First-principles data

compound  space group  system  theory  lowest zone-center optical phonon frequency (negative if imaginary) [cm-1]
orthorhombic InAl₂P₃  Immm  constrained to the GaAl₂P₃ lattice  HSE06  62.66